Relaxed structures from a DFT study of these cases:
- triisobutylaluminium adsorbed on bare Cu(111)
- the reaction Al(iBu)3 → Al(iBu)2* + iBu* (Al(iBu)3 = triisobutylaluminium) on bare Cu(111)
- the reaction Al(iBu)3 → AlC8H18* + C4H8* + H* (in which further bonds part too; Al(iBu)3 = triisobutylaluminium) on bare Cu(111)

They can include metastable forms and reference structures, such as a clean host or a free molecule. Learned potentials proposed many of the starting structures, and made any amorphous part.

A slab (AlC12Cu108H27), relaxed in r2SCAN+rVV10 with the first 54 atoms held:
148
Lattice="13.0813 0 0 -6.5407 11.3288 0 0 0 30" pbc="T T F"
Cu 2.907 0 6
Cu 7.267 0 6
Cu 11.628 0 6
Cu 0.727 1.259 6
Cu 5.087 1.259 6
Cu 9.448 1.259 6
Cu -1.454 2.518 6
Cu 2.907 2.518 6
Cu 7.267 2.518 6
Cu 0.727 3.776 6
Cu 5.087 3.776 6
Cu 9.448 3.776 6
Cu -1.454 5.035 6
Cu 2.907 5.035 6
Cu 7.267 5.035 6
Cu -3.634 6.294 6
Cu 0.727 6.294 6
Cu 5.087 6.294 6
Cu -1.454 7.552 6
Cu 2.907 7.552 6
Cu 7.267 7.552 6
Cu -3.634 8.811 6
Cu 0.727 8.811 6
Cu 5.087 8.811 6
Cu -5.814 10.07 6
Cu -1.454 10.07 6
Cu 2.907 10.07 6
Cu 1.454 0 8.056
Cu 5.814 0 8.056
Cu 10.174 0 8.056
Cu -0.727 1.259 8.056
Cu 3.634 1.259 8.056
Cu 7.994 1.259 8.056
Cu 1.454 2.518 8.056
Cu 5.814 2.518 8.056
Cu 10.174 2.518 8.056
Cu -0.727 3.776 8.056
Cu 3.634 3.776 8.056
Cu 7.994 3.776 8.056
Cu -2.907 5.035 8.056
Cu 1.454 5.035 8.056
Cu 5.814 5.035 8.056
Cu -0.727 6.294 8.056
Cu 3.634 6.294 8.056
Cu 7.994 6.294 8.056
Cu -2.907 7.552 8.056
Cu 1.454 7.552 8.056
Cu 5.814 7.552 8.056
Cu -5.087 8.811 8.056
Cu -0.727 8.811 8.056
Cu 3.634 8.811 8.056
Cu -2.907 10.07 8.056
Cu 1.454 10.07 8.056
Cu 5.814 10.07 8.056
Cu 4.357 0.001 10.096
Cu 2.179 1.259 10.098
Cu 6.54 1.256 10.092
Cu 10.901 1.255 10.094
Cu 0.005 2.522 10.106
Cu 4.361 2.517 10.098
Cu 8.72 2.509 10.093
Cu -2.173 3.786 10.129
Cu 2.176 3.777 10.102
Cu 6.543 3.773 10.094
Cu -0.018 5.031 10.124
Cu 4.359 5.033 10.1
Cu 8.721 5.032 10.096
Cu -2.175 6.277 10.123
Cu 2.179 6.296 10.088
Cu 6.541 6.293 10.097
Cu -4.361 7.555 10.093
Cu 0.003 7.551 10.1
Cu 4.366 7.55 10.093
Cu -2.183 8.81 10.095
Cu 2.179 8.808 10.099
Cu 6.541 8.809 10.098
Cu -4.364 10.07 10.096
Cu -0.003 10.068 10.101
Cu 4.36 10.066 10.097
Cu 2.178 11.323 10.098
Cu 6.536 11.323 10.093
Cu 7.269 0.003 12.134
Cu 0.721 1.239 12.116
Cu 9.446 1.25 12.134
Cu 5.092 1.251 12.132
Cu 2.916 2.507 12.117
Cu 7.258 2.511 12.133
Cu 11.626 2.485 12.124
Cu 5.093 3.776 12.127
Cu 9.423 3.758 12.112
Cu 2.915 5.049 12.125
Cu 7.256 5.033 12.131
Cu 0.741 6.285 12.136
Cu 5.09 6.293 12.139
Cu 9.42 6.304 12.112
Cu -1.457 7.569 12.116
Cu 2.926 7.555 12.117
Cu 7.261 7.553 12.14
Cu -3.639 8.81 12.135
Cu 0.735 8.82 12.127
Cu 5.089 8.808 12.137
Cu -1.459 10.077 12.13
Cu 2.915 10.073 12.135
Cu 7.266 10.065 12.137
Cu -3.636 11.318 12.133
Cu 5.087 11.316 12.14
Cu 0.726 3.781 12.165
Cu -1.441 5.032 12.281
H -2.576 5.018 13.854
H 2.651 2.782 13.986
H 0.825 8.464 14.039
Al 0.168 5.152 14.457
H 8.953 3.421 14.618
C -1.864 5.091 14.723
H 0.307 2.579 14.797
H -1.454 8.028 14.765
H 3.363 4.898 14.933
C 2.402 2.954 15.067
C 0.947 3.408 15.132
H -2.12 6.084 15.117
H 2.131 6.643 15.14
C 0.684 8.22 15.125
H 1.949 0.849 15.346
C 1.052 6.75 15.306
H -0.965 9.608 15.376
H 11.234 3.058 15.481
H 4.416 3.614 15.53
C -0.767 8.535 15.451
H 3.65 1.261 15.618
C 9.232 3.784 15.616
C 3.393 3.999 15.555
H 2.671 8.966 15.578
C 10.738 4.009 15.715
H 1.404 10.201 15.663
C 2.622 1.61 15.752
H 8.687 4.717 15.791
C 1.634 9.151 15.87
H 0.695 3.527 16.202
H 8.886 3.042 16.341
H 0.908 6.498 16.374
H -1.013 8.213 16.469
H 3.165 4.297 16.583
H 2.428 1.694 16.826
H 1.556 8.992 16.95
C -1.972 4.417 17.14
H -0.903 4.616 17.248
H -2.506 5.33 17.417
H 10.838 3.639 17.856

A slab (AlC12Cu108H27), relaxed in r2SCAN+rVV10 with the first 54 atoms held:
148
Lattice="13.0813 0 0 -6.5407 11.3288 0 0 0 30" pbc="T T F"
Cu 2.907 0 6
Cu 7.267 0 6
Cu 11.628 0 6
Cu 0.727 1.259 6
Cu 5.087 1.259 6
Cu 9.448 1.259 6
Cu -1.454 2.518 6
Cu 2.907 2.518 6
Cu 7.267 2.518 6
Cu 0.727 3.776 6
Cu 5.087 3.776 6
Cu 9.448 3.776 6
Cu -1.454 5.035 6
Cu 2.907 5.035 6
Cu 7.267 5.035 6
Cu -3.634 6.294 6
Cu 0.727 6.294 6
Cu 5.087 6.294 6
Cu -1.454 7.552 6
Cu 2.907 7.552 6
Cu 7.267 7.552 6
Cu -3.634 8.811 6
Cu 0.727 8.811 6
Cu 5.087 8.811 6
Cu -5.814 10.07 6
Cu -1.454 10.07 6
Cu 2.907 10.07 6
Cu 1.454 0 8.056
Cu 5.814 0 8.056
Cu 10.174 0 8.056
Cu -0.727 1.259 8.056
Cu 3.634 1.259 8.056
Cu 7.994 1.259 8.056
Cu 1.454 2.518 8.056
Cu 5.814 2.518 8.056
Cu 10.174 2.518 8.056
Cu -0.727 3.776 8.056
Cu 3.634 3.776 8.056
Cu 7.994 3.776 8.056
Cu -2.907 5.035 8.056
Cu 1.454 5.035 8.056
Cu 5.814 5.035 8.056
Cu -0.727 6.294 8.056
Cu 3.634 6.294 8.056
Cu 7.994 6.294 8.056
Cu -2.907 7.552 8.056
Cu 1.454 7.552 8.056
Cu 5.814 7.552 8.056
Cu -5.087 8.811 8.056
Cu -0.727 8.811 8.056
Cu 3.634 8.811 8.056
Cu -2.907 10.07 8.056
Cu 1.454 10.07 8.056
Cu 5.814 10.07 8.056
Cu 4.359 0.001 10.095
Cu 8.718 -0.001 10.099
Cu 2.175 1.256 10.098
Cu 6.54 1.258 10.099
Cu 10.897 1.254 10.095
Cu 0.001 2.523 10.113
Cu 4.36 2.515 10.091
Cu 8.719 2.515 10.099
Cu 2.175 3.774 10.104
Cu 6.543 3.776 10.095
Cu 10.897 3.774 10.091
Cu -0.001 5.037 10.104
Cu 4.35 5.033 10.113
Cu 8.72 5.033 10.095
Cu -2.182 6.295 10.098
Cu 2.18 6.29 10.105
Cu 6.539 6.291 10.101
Cu 0.002 7.545 10.113
Cu 4.361 7.549 10.098
Cu -4.361 7.552 10.097
Cu -2.182 8.811 10.102
Cu 2.179 8.812 10.091
Cu 6.539 8.808 10.097
Cu -4.364 10.07 10.097
Cu -0.004 10.072 10.095
Cu 4.357 10.068 10.095
Cu 6.537 11.327 10.101
Cu 7.266 0.002 12.139
Cu 0.726 1.248 12.127
Cu 5.088 1.252 12.138
Cu 9.441 1.255 12.139
Cu 2.919 2.509 12.114
Cu 7.267 2.512 12.14
Cu 11.606 2.511 12.118
Cu 5.097 3.758 12.118
Cu 9.439 3.772 12.138
Cu -1.469 5.022 12.114
Cu 7.268 5.028 12.135
Cu 5.091 6.297 12.126
Cu 9.433 6.289 12.131
Cu -1.465 7.553 12.127
Cu 2.902 7.567 12.115
Cu 7.269 7.553 12.136
Cu -3.642 8.811 12.136
Cu 0.731 8.828 12.117
Cu 5.088 8.82 12.131
Cu -1.454 10.073 12.135
Cu 2.906 10.073 12.139
Cu 7.266 10.063 12.136
Cu -3.629 11.317 12.132
Cu 5.078 11.326 12.134
Cu 0.722 3.79 12.174
Cu 2.891 5.022 12.175
Cu 0.739 6.286 12.177
H 0.933 1.632 14.012
H 4.661 6.272 14.009
H -1.237 7.18 14.012
Al 1.452 5.029 14.495
H 1.126 7.592 14.74
H -0.604 3.472 14.75
H 3.83 4.029 14.756
C 0.836 1.929 15.091
C 0.425 3.398 15.126
C 3.378 4.958 15.126
C 4.446 6.048 15.089
C 0.552 6.737 15.119
C -0.927 7.112 15.09
H 11.88 1.181 15.175
H 2.996 2.166 15.186
H 6.111 4.658 15.194
H -1.8 5.121 15.176
H 3.161 7.802 15.161
H -0.56 9.25 15.183
H 6.548 6.332 15.573
H -2.224 8.79 15.578
H -6.515 11.294 15.569
H 2.419 0.577 15.693
C -0.242 1.021 15.676
C 2.194 1.647 15.714
C 5.767 5.574 15.684
C -1.847 6.072 15.711
H -2.886 6.411 15.697
C 4.008 7.371 15.698
H 4.822 8.1 15.675
C -1.176 8.495 15.682
H 0.341 3.695 16.19
H 3.16 4.742 16.191
H 0.856 6.664 16.182
H -0.38 1.233 16.741
H 3.708 7.231 16.742
H -0.922 8.505 16.746
H 2.212 1.975 16.758
H 5.648 5.359 16.751
H -1.566 5.885 16.752

A slab (AlC12Cu108H27), relaxed in r2SCAN+rVV10 with the first 54 atoms held:
148
Lattice="13.0813 0 0 -6.5407 11.3288 0 0 0 30" pbc="T T F"
Cu 2.907 0 6
Cu 7.267 0 6
Cu 11.628 0 6
Cu 0.727 1.259 6
Cu 5.087 1.259 6
Cu 9.448 1.259 6
Cu -1.454 2.518 6
Cu 2.907 2.518 6
Cu 7.267 2.518 6
Cu 0.727 3.776 6
Cu 5.087 3.776 6
Cu 9.448 3.776 6
Cu -1.454 5.035 6
Cu 2.907 5.035 6
Cu 7.267 5.035 6
Cu -3.634 6.294 6
Cu 0.727 6.294 6
Cu 5.087 6.294 6
Cu -1.454 7.552 6
Cu 2.907 7.552 6
Cu 7.267 7.552 6
Cu -3.634 8.811 6
Cu 0.727 8.811 6
Cu 5.087 8.811 6
Cu -5.814 10.07 6
Cu -1.454 10.07 6
Cu 2.907 10.07 6
Cu 1.454 0 8.056
Cu 5.814 0 8.056
Cu 10.174 0 8.056
Cu -0.727 1.259 8.056
Cu 3.634 1.259 8.056
Cu 7.994 1.259 8.056
Cu 1.454 2.518 8.056
Cu 5.814 2.518 8.056
Cu 10.174 2.518 8.056
Cu -0.727 3.776 8.056
Cu 3.634 3.776 8.056
Cu 7.994 3.776 8.056
Cu -2.907 5.035 8.056
Cu 1.454 5.035 8.056
Cu 5.814 5.035 8.056
Cu -0.727 6.294 8.056
Cu 3.634 6.294 8.056
Cu 7.994 6.294 8.056
Cu -2.907 7.552 8.056
Cu 1.454 7.552 8.056
Cu 5.814 7.552 8.056
Cu -5.087 8.811 8.056
Cu -0.727 8.811 8.056
Cu 3.634 8.811 8.056
Cu -2.907 10.07 8.056
Cu 1.454 10.07 8.056
Cu 5.814 10.07 8.056
Cu 13.078 0.002 10.095
Cu 2.18 1.26 10.098
Cu 6.54 1.257 10.103
Cu 10.898 1.255 10.093
Cu 0.001 2.518 10.1
Cu 4.361 2.516 10.099
Cu 8.719 2.517 10.1
Cu -2.176 3.775 10.101
Cu 2.184 3.777 10.096
Cu 6.544 3.776 10.11
Cu -0.009 5.034 10.111
Cu 4.361 5.035 10.095
Cu 8.715 5.036 10.087
Cu -2.18 6.289 10.109
Cu 2.183 6.293 10.096
Cu 6.539 6.291 10.099
Cu 8.72 7.55 10.103
Cu 0.002 7.552 10.095
Cu 4.359 7.552 10.098
Cu -2.184 8.809 10.1
Cu 2.179 8.809 10.1
Cu 6.539 8.812 10.097
Cu -4.363 10.071 10.099
Cu -0.002 10.066 10.096
Cu 4.358 10.068 10.098
Cu -2.183 11.326 10.098
Cu 2.176 11.323 10.097
Cu 2.906 0.004 12.135
Cu 9.45 1.249 12.122
Cu 0.731 1.25 12.137
Cu 5.08 1.255 12.134
Cu 2.909 2.517 12.14
Cu 7.263 2.507 12.134
Cu 11.627 2.486 12.118
Cu 0.742 3.769 12.121
Cu 5.08 3.78 12.13
Cu 9.438 3.79 12.119
Cu 2.908 5.036 12.136
Cu 7.274 5.049 12.15
Cu 0.737 6.301 12.127
Cu 5.083 6.291 12.137
Cu 9.444 6.277 12.148
Cu -1.442 7.557 12.126
Cu 2.908 7.552 12.139
Cu 7.249 7.556 12.125
Cu -3.638 8.818 12.121
Cu 0.728 8.811 12.139
Cu 5.08 8.809 12.136
Cu -1.45 10.074 12.135
Cu 2.905 10.066 12.138
Cu 7.257 10.076 12.127
Cu 0.725 11.318 12.135
Cu 5.084 11.318 12.139
Cu -1.462 5.036 12.17
H 7.516 2.709 14.028
H -0.866 4.493 13.998
H -3.816 8.504 14.005
H -1.688 3.054 14.572
Al 9.732 5.119 14.581
C -1.589 4.134 14.775
H -1.918 7.198 14.933
H 7.352 7.287 14.909
H 7.217 5.015 14.99
C 7.562 2.904 15.135
C -3.789 8.245 15.098
H 9.523 1.97 15.231
H 5.441 3.361 15.181
H 1.143 4.106 15.203
C -2.953 6.981 15.239
C 8.027 4.345 15.315
H 5.81 1.649 15.449
H 7.272 8.982 15.405
H -2.132 9.605 15.434
H 8.177 0.86 15.523
C 7.842 8.056 15.515
H -3.725 10.365 15.586
C 8.537 1.878 15.693
C 6.148 2.671 15.652
H 0.469 2.605 15.845
C -3.157 9.45 15.784
C 0.559 3.681 16.025
C -0.827 4.321 16.103
H -0.694 5.398 16.268
H -2.881 6.751 16.321
H 8.124 4.54 16.399
H 7.782 7.74 16.561
H 6.105 2.837 16.733
H 8.659 2.019 16.772
H -3.122 9.299 16.868
H 1.124 3.825 16.95
H 11.302 2.676 17.139
C -1.622 3.75 17.273
H 10.476 4.219 17.365
H -1.089 3.897 18.215

A slab (AlC12Cu108H27), relaxed in r2SCAN+rVV10 with the first 54 atoms held:
148
Lattice="13.0813 0 0 -6.5407 11.3288 0 0 0 30" pbc="T T F"
Cu 2.907 0 6
Cu 7.267 0 6
Cu 11.628 0 6
Cu 0.727 1.259 6
Cu 5.087 1.259 6
Cu 9.448 1.259 6
Cu -1.454 2.518 6
Cu 2.907 2.518 6
Cu 7.267 2.518 6
Cu 0.727 3.776 6
Cu 5.087 3.776 6
Cu 9.448 3.776 6
Cu -1.454 5.035 6
Cu 2.907 5.035 6
Cu 7.267 5.035 6
Cu -3.634 6.294 6
Cu 0.727 6.294 6
Cu 5.087 6.294 6
Cu -1.454 7.552 6
Cu 2.907 7.552 6
Cu 7.267 7.552 6
Cu -3.634 8.811 6
Cu 0.727 8.811 6
Cu 5.087 8.811 6
Cu -5.814 10.07 6
Cu -1.454 10.07 6
Cu 2.907 10.07 6
Cu 1.454 0 8.056
Cu 5.814 0 8.056
Cu 10.174 0 8.056
Cu -0.727 1.259 8.056
Cu 3.634 1.259 8.056
Cu 7.994 1.259 8.056
Cu 1.454 2.518 8.056
Cu 5.814 2.518 8.056
Cu 10.174 2.518 8.056
Cu -0.727 3.776 8.056
Cu 3.634 3.776 8.056
Cu 7.994 3.776 8.056
Cu -2.907 5.035 8.056
Cu 1.454 5.035 8.056
Cu 5.814 5.035 8.056
Cu -0.727 6.294 8.056
Cu 3.634 6.294 8.056
Cu 7.994 6.294 8.056
Cu -2.907 7.552 8.056
Cu 1.454 7.552 8.056
Cu 5.814 7.552 8.056
Cu -5.087 8.811 8.056
Cu -0.727 8.811 8.056
Cu 3.634 8.811 8.056
Cu -2.907 10.07 8.056
Cu 1.454 10.07 8.056
Cu 5.814 10.07 8.056
Cu 8.722 -0.001 10.101
Cu 2.178 1.256 10.095
Cu 6.543 1.258 10.095
Cu 10.904 1.253 10.103
Cu -0.002 2.516 10.091
Cu 4.362 2.512 10.094
Cu 8.721 2.517 10.099
Cu 2.176 3.773 10.094
Cu 6.538 3.776 10.095
Cu 10.897 3.779 10.095
Cu -0.004 5.035 10.097
Cu 4.356 5.031 10.099
Cu 8.718 5.037 10.094
Cu -2.181 6.293 10.098
Cu 2.178 6.288 10.095
Cu 6.533 6.293 10.098
Cu -0.002 7.549 10.096
Cu -4.361 7.552 10.095
Cu 4.361 7.554 10.099
Cu -2.179 8.812 10.093
Cu 2.179 8.809 10.093
Cu 6.548 8.825 10.13
Cu -4.385 10.067 10.134
Cu 0.003 10.066 10.093
Cu 4.357 10.073 10.088
Cu -6.532 11.313 10.135
Cu -2.177 11.324 10.091
Cu 2.93 0.012 12.104
Cu 0.725 1.282 12.118
Cu 5.094 1.257 12.134
Cu 9.435 1.266 12.122
Cu -1.451 2.529 12.116
Cu 2.916 2.529 12.119
Cu 7.26 2.517 12.133
Cu 0.724 3.785 12.133
Cu 5.087 3.769 12.133
Cu 9.447 3.782 12.133
Cu -1.456 5.035 12.139
Cu 2.897 5.029 12.132
Cu 7.27 5.022 12.129
Cu -3.631 6.287 12.134
Cu 0.721 6.291 12.137
Cu 5.077 6.283 12.124
Cu -1.449 7.546 12.139
Cu 2.885 7.543 12.12
Cu 7.274 7.536 12.113
Cu -3.611 8.791 12.116
Cu 0.72 8.807 12.133
Cu 5.069 8.82 12.134
Cu 2.9 10.05 12.126
Cu -1.449 10.066 12.132
Cu 0.717 11.323 12.127
Cu 5.075 11.318 12.152
Cu 7.256 10.074 12.343
H 9.717 0.987 14.001
H 4.957 6.65 14.04
H -4.594 9.992 13.996
Al 5.604 9.977 14.433
H 2.697 1.037 14.545
H 0.975 1.447 14.585
H 7.274 7.043 14.706
C -5.43 10.007 14.737
H 2.405 10.168 14.85
H 11.996 1.169 15.013
C 9.891 0.782 15.091
C 5.14 6.886 15.122
C 11.339 0.319 15.235
C 1.812 1.084 15.194
H 3.718 8.483 15.239
H 7.724 8.999 15.164
H 6.771 5.465 15.305
C 4.805 8.361 15.325
H 7.852 0.11 15.399
H 10.326 2.877 15.448
C 6.593 6.54 15.403
C 2.331 11.056 15.487
H 8.612 2.462 15.607
H 3.157 6.172 15.64
H 4.406 4.916 15.682
C 9.63 2.108 15.796
H -2.934 10.424 15.847
C -5.007 11.045 15.797
C 4.199 5.969 15.898
H 2.011 1.835 15.962
H 11.504 0.109 16.308
H 6.872 6.839 16.42
H 5.029 8.611 16.38
C -3.767 10.551 16.546
H 2.49 10.737 16.523
H -5.819 11.157 16.528
H 9.759 2 16.877
H 4.317 6.127 16.974
H -3.95 9.589 17.027
H -3.459 11.265 17.315

A slab (AlC12Cu108H27), relaxed in r2SCAN+rVV10 with the first 54 atoms held:
148
Lattice="13.0813 0 0 -6.5407 11.3288 0 0 0 30" pbc="T T F"
Cu 2.907 0 6
Cu 7.267 0 6
Cu 11.628 0 6
Cu 0.727 1.259 6
Cu 5.087 1.259 6
Cu 9.448 1.259 6
Cu -1.454 2.518 6
Cu 2.907 2.518 6
Cu 7.267 2.518 6
Cu 0.727 3.776 6
Cu 5.087 3.776 6
Cu 9.448 3.776 6
Cu -1.454 5.035 6
Cu 2.907 5.035 6
Cu 7.267 5.035 6
Cu -3.634 6.294 6
Cu 0.727 6.294 6
Cu 5.087 6.294 6
Cu -1.454 7.552 6
Cu 2.907 7.552 6
Cu 7.267 7.552 6
Cu -3.634 8.811 6
Cu 0.727 8.811 6
Cu 5.087 8.811 6
Cu -5.814 10.07 6
Cu -1.454 10.07 6
Cu 2.907 10.07 6
Cu 1.454 0 8.056
Cu 5.814 0 8.056
Cu 10.174 0 8.056
Cu -0.727 1.259 8.056
Cu 3.634 1.259 8.056
Cu 7.994 1.259 8.056
Cu 1.454 2.518 8.056
Cu 5.814 2.518 8.056
Cu 10.174 2.518 8.056
Cu -0.727 3.776 8.056
Cu 3.634 3.776 8.056
Cu 7.994 3.776 8.056
Cu -2.907 5.035 8.056
Cu 1.454 5.035 8.056
Cu 5.814 5.035 8.056
Cu -0.727 6.294 8.056
Cu 3.634 6.294 8.056
Cu 7.994 6.294 8.056
Cu -2.907 7.552 8.056
Cu 1.454 7.552 8.056
Cu 5.814 7.552 8.056
Cu -5.087 8.811 8.056
Cu -0.727 8.811 8.056
Cu 3.634 8.811 8.056
Cu -2.907 10.07 8.056
Cu 1.454 10.07 8.056
Cu 5.814 10.07 8.056
Cu 0.002 0.001 10.091
Cu 4.36 0.001 10.1
Cu 8.719 0 10.101
Cu 2.182 1.259 10.096
Cu 6.54 1.257 10.099
Cu 10.897 1.259 10.108
Cu -0.008 2.517 10.11
Cu 4.362 2.516 10.099
Cu 8.722 2.518 10.11
Cu 2.179 3.774 10.102
Cu 6.54 3.772 10.095
Cu 10.899 3.772 10.098
Cu -0.001 5.031 10.107
Cu 4.365 5.032 10.097
Cu 8.721 5.032 10.105
Cu -2.182 6.292 10.103
Cu 2.182 6.288 10.1
Cu 6.541 6.293 10.097
Cu 0 7.548 10.096
Cu 4.36 7.549 10.099
Cu -4.361 7.551 10.099
Cu -2.183 8.815 10.092
Cu 2.178 8.805 10.095
Cu 6.539 8.814 10.095
Cu -4.362 10.074 10.095
Cu -0.002 10.068 10.097
Cu 4.357 10.065 10.094
Cu 2.907 0.001 12.139
Cu 0.73 1.247 12.129
Cu 9.433 1.246 12.143
Cu 5.088 1.257 12.14
Cu 2.914 2.508 12.137
Cu 7.263 2.518 12.136
Cu 0.747 3.76 12.137
Cu 5.086 3.771 12.141
Cu -1.477 5.024 12.136
Cu 2.918 5.032 12.132
Cu 7.254 5.026 12.121
Cu 0.735 6.306 12.123
Cu 5.086 6.29 12.139
Cu 9.439 6.305 12.134
Cu 2.91 7.549 12.139
Cu -1.452 7.566 12.115
Cu 7.253 7.556 12.124
Cu -3.634 8.826 12.122
Cu 0.727 8.815 12.138
Cu 5.086 8.805 12.135
Cu -5.811 10.065 12.136
Cu -1.455 10.072 12.138
Cu 2.903 10.054 12.121
Cu 0.715 11.324 12.133
Cu 5.099 11.313 12.107
Cu 11.615 2.526 12.166
Cu 9.459 3.775 12.174
H 9.142 6.528 14.016
H 9.67 0.932 14.069
H -0.158 5.657 14.09
H 0.498 4.036 14.346
Al -2.05 3.913 14.638
H 12.08 1.558 14.703
C -0.217 4.778 14.767
H 4.812 10.586 14.804
C 10.05 0.97 15.126
H 8.546 4.345 15.095
C 9.205 6.38 15.129
H -1.804 7.034 15.113
C 11.186 1.986 15.186
H 1.683 6.716 15.233
H 7.042 6.242 15.26
H 3.175 10.152 15.323
C 9.453 4.896 15.379
H 7.664 7.896 15.394
H -2.968 8.332 15.4
H 2.434 5.141 15.503
C 3.979 10.885 15.451
C -2.748 7.28 15.605
H 8.433 2.316 15.682
C 7.857 6.852 15.662
H 8.062 0.604 15.911
C 1.735 5.871 15.927
C 8.853 1.355 15.982
C 0.358 5.236 16.121
H 11.485 2.09 16.244
H 9.545 4.738 16.469
H -0.312 6.001 16.532
H 4.33 10.831 16.486
H 1.011 3.253 16.706
H -2.604 7.171 16.685
H 7.83 6.77 16.753
H 2.151 6.23 16.872
H 9.15 1.433 17.033
C 0.432 4.084 17.119
H -0.56 3.707 17.374
H 0.915 4.402 18.046

A slab (AlC12Cu108H27), relaxed in r2SCAN+rVV10 with the first 54 atoms held:
148
Lattice="13.0813 0 0 -6.5407 11.3288 0 0 0 30" pbc="T T F"
Cu 2.907 0 6
Cu 7.267 0 6
Cu 11.628 0 6
Cu 0.727 1.259 6
Cu 5.087 1.259 6
Cu 9.448 1.259 6
Cu -1.454 2.518 6
Cu 2.907 2.518 6
Cu 7.267 2.518 6
Cu 0.727 3.776 6
Cu 5.087 3.776 6
Cu 9.448 3.776 6
Cu -1.454 5.035 6
Cu 2.907 5.035 6
Cu 7.267 5.035 6
Cu -3.634 6.294 6
Cu 0.727 6.294 6
Cu 5.087 6.294 6
Cu -1.454 7.552 6
Cu 2.907 7.552 6
Cu 7.267 7.552 6
Cu -3.634 8.811 6
Cu 0.727 8.811 6
Cu 5.087 8.811 6
Cu -5.814 10.07 6
Cu -1.454 10.07 6
Cu 2.907 10.07 6
Cu 1.454 0 8.056
Cu 5.814 0 8.056
Cu 10.174 0 8.056
Cu -0.727 1.259 8.056
Cu 3.634 1.259 8.056
Cu 7.994 1.259 8.056
Cu 1.454 2.518 8.056
Cu 5.814 2.518 8.056
Cu 10.174 2.518 8.056
Cu -0.727 3.776 8.056
Cu 3.634 3.776 8.056
Cu 7.994 3.776 8.056
Cu -2.907 5.035 8.056
Cu 1.454 5.035 8.056
Cu 5.814 5.035 8.056
Cu -0.727 6.294 8.056
Cu 3.634 6.294 8.056
Cu 7.994 6.294 8.056
Cu -2.907 7.552 8.056
Cu 1.454 7.552 8.056
Cu 5.814 7.552 8.056
Cu -5.087 8.811 8.056
Cu -0.727 8.811 8.056
Cu 3.634 8.811 8.056
Cu -2.907 10.07 8.056
Cu 1.454 10.07 8.056
Cu 5.814 10.07 8.056
Cu 4.362 0.003 10.094
Cu 2.179 1.259 10.099
Cu 6.544 1.255 10.094
Cu 10.901 1.256 10.09
Cu 0.013 2.524 10.108
Cu 4.366 2.518 10.091
Cu 8.725 2.509 10.098
Cu -2.176 3.789 10.112
Cu 2.164 3.776 10.121
Cu 6.545 3.775 10.094
Cu 4.365 5.031 10.094
Cu 8.721 5.035 10.094
Cu -2.173 6.278 10.121
Cu 2.181 6.289 10.094
Cu 6.54 6.294 10.097
Cu -0.001 7.548 10.092
Cu 4.363 7.548 10.097
Cu -4.362 7.557 10.09
Cu -2.185 8.815 10.089
Cu 2.18 8.804 10.094
Cu 6.538 8.808 10.095
Cu -4.365 10.071 10.093
Cu -0.002 10.067 10.094
Cu 4.357 10.063 10.095
Cu 2.181 11.322 10.1
Cu 6.538 11.327 10.092
Cu -0.009 5.022 10.159
Cu 0.72 1.234 12.124
Cu 9.446 1.242 12.128
Cu 5.097 1.253 12.133
Cu 2.936 2.5 12.107
Cu 7.259 2.513 12.129
Cu 11.627 2.508 12.109
Cu 5.094 3.775 12.133
Cu 9.431 3.773 12.111
Cu 2.925 5.044 12.118
Cu 7.26 5.033 12.133
Cu 0.744 6.314 12.119
Cu 5.091 6.292 12.139
Cu 9.411 6.31 12.109
Cu -1.453 7.583 12.098
Cu 2.915 7.554 12.135
Cu 7.257 7.554 12.137
Cu -3.639 8.816 12.13
Cu 0.733 8.824 12.125
Cu 5.087 8.806 12.137
Cu -1.454 10.076 12.134
Cu 2.909 10.057 12.134
Cu 7.266 10.059 12.132
Cu -3.628 11.316 12.122
Cu 0.725 11.325 12.134
Cu 5.091 11.309 12.118
Cu 0.732 3.751 12.263
Cu -1.465 5.038 12.281
H -2.187 6.182 13.988
H 9.891 1.3 14.073
H 1.878 3.841 14.086
Al -0.897 3.636 14.386
H 2.707 1.484 14.56
H 1.005 1.017 14.676
H 8.898 3.465 14.721
C -1.865 5.417 14.728
H 0.585 6.704 14.659
H -0.647 7.966 14.72
C 1.08 3.783 14.861
H -2.822 5.012 15.081
C 9.923 1.59 15.154
H 7.825 2.142 15.162
C 1.857 1.396 15.251
H 1.124 4.787 15.303
C -0.147 7.19 15.315
H 12.033 1.336 15.444
C 11.313 2.164 15.43
C 8.8 2.591 15.374
H 3.892 10.884 15.714
H 2.15 11.2 15.661
C 9.662 0.301 15.926
C 1.568 2.746 15.891
H 3.626 3.413 15.886
C -1.178 6.211 15.86
H 2.121 0.639 15.995
H -2.77 7.663 16.04
H 0.403 7.691 16.115
H 8.794 2.944 16.411
H 11.314 2.557 16.463
H -0.664 5.512 16.537
H 0.779 2.601 16.641
C 2.818 3.256 16.608
C -2.225 6.964 16.682
H 9.667 0.493 17.004
H 2.628 4.207 17.11
H -2.951 6.278 17.122
H 3.168 2.539 17.356
H -1.76 7.537 17.489
